Computed values

trigonal BaSi2 (space group P-3m1, trigonal) / WC / density of states within about 0.4 eV of the Fermi level: 0.333 states/eV per atom
Sc6Sn2SiTe3 (space group C2/m, monoclinic), at 2 GPa / r²SCAN / density of states within about 0.4 eV of the Fermi level: 0.245 states/eV per atom
Pd2InF8 (space group C2/m, monoclinic), -0.5% strain applied along the [010] axis / GGA-PBEsol / density of states within about 0.4 eV of the Fermi level: 0.251 states/eV per atom / energy relative to the unstrained cell: 0.330 meV/atom / uniaxial stress, positive in tension: -0.473 GPa
Ti2Nb2SeS (space group Imma, orthorhombic) / vdW-DF3-opt2 / density of states within about 0.4 eV of the Fermi level: 0.655 states/eV per atom / energy of mixing from TiNbSe and TiNbS in the P4/nmm structure: 6.595 meV/atom
GaInNAs (space group Pmn21, orthorhombic) / vdW-DF3-opt2 / density of states within about 0.4 eV of the Fermi level: 0.035 states/eV per atom
MnCo2Ni2 (space group C2/m, monoclinic) / GGA-PBEsol / density of states within about 0.4 eV of the Fermi level: 1.542 states/eV per atom / spin polarisation near the Fermi level: -2.18 % / shear modulus (Hill average): 101.0 GPa / Young's modulus (Hill average): 241.9 GPa / highest zone-centre vibration of the computed cell: 280.6 cm⁻¹ / largest spin moment on one atom: 2.135 μB
Mo4IrRh3 (space group I4/mmm, tetragonal) / GGA-PBEsol / density of states within about 0.4 eV of the Fermi level: 0.630 states/eV per atom / shear modulus (Hill average): 170.7 GPa / Young's modulus (Hill average): 432.4 GPa / highest zone-centre vibration of the computed cell: 234.1 cm⁻¹ / energy of mixing from MoIr and MoRh in the P4/mmm structure: -3.341 meV/atom / Poisson's ratio (Hill average): 0.267
W3MoGeSi7 (space group P4mm) / rVV10 / density of states within about 0.4 eV of the Fermi level: 0.154 states/eV per atom
Au3CoNi2O6 (space group C2/m, monoclinic) / HISS (remark: not the ground state) / density of states within about 0.4 eV of the Fermi level: 0.157 states/eV per atom / spin polarisation near the Fermi level: 48.16 % / largest spin moment on one atom: 1.725 μB
In6N3S2O (space group C2/m, monoclinic) / r²SCAN / density of states within about 0.4 eV of the Fermi level: 0.241 states/eV per atom
Pt3Pd3Ag3In2Ga (space group Cmm2, orthorhombic) / WC / density of states within about 0.4 eV of the Fermi level: 0.292 states/eV per atom
Sc3CuIn2 (space group P4/mmm, tetragonal) / GGA-PBEsol / density of states within about 0.4 eV of the Fermi level: 0.796 states/eV per atom / spin polarisation near the Fermi level: 1.52 % / largest spin moment on one atom: 0.168 μB
Hf3FeCo2Pt6 (space group C2/m) / PBEsol+SOC / density of states within about 0.4 eV of the Fermi level: 0.637 states/eV per atom / largest spin moment on one atom: 2.250 μB / largest orbital moment on one atom, in size: 0.044 μB
TiMo2 (space group Fd-3m, cubic) / HSEsol / density of states within about 0.4 eV of the Fermi level: 0.428 states/eV per atom / highest zone-centre vibration of the computed cell: 379.8 cm⁻¹
W3Zn2CdIn6 (space group Fmmm, orthorhombic), in the W3Zn2CdAl6 lattice / AM05 / density of states within about 0.4 eV of the Fermi level: 0.220 states/eV per atom
Ti3Mo2Al (space group P4/mmm, tetragonal) / LDA / density of states within about 0.4 eV of the Fermi level: 1.037 states/eV per atom